- a-B0.53Si0.26P0.11Li0.1O1.64: r2SCAN with HSE06's shift (remark: a learned potential made the glass) theoretical Tauc gap 7.69 eV, optical constant n at 633 nm 1.508
- glassy Al–Nb–O (19 at.% Al, 15 at.% Nb and 66 at.% O): r2SCAN (remark: a learned potential made the glass) static dielectric constant ε_0 13.1
- a-Sn0.66Al0.21Si0.13O1.9: r2SCAN with HSE06's shift (remark: a learned potential made the glass) optical constant n at 633 nm 1.958
- amorphous aluminum boron silicon oxynitride (B/(Al+B+Si) = 0.39, Si/(Al+B+Si) = 0.16, N/(N+O) = 0.46): r2SCAN (remark: a learned potential made the glass) static dielectric constant ε_0 7.38